When a free-standing (001) film of 6 cation layers cut from polar orthorhombic (Pca21) Hf0.5Zr0.5O2 (polar axis c, Hf and Zr in alternate planes, 1×2 cell, with 2 × (OH⁻ added on the positive face and H⁺ added on the negative face), doped with 1 Mg for Hf and 1 O vacancy per 53 Å² cell, dopants in the outermost cation layer at the polarization's negative face) is calculated with r2SCAN+rVV10 (remark: not checked against measurements; includes a lasting rearrangement of the host), the energy of solution of Mg from B1 MgO, releasing monoclinic HfO2 is -0.183 eV per Mg.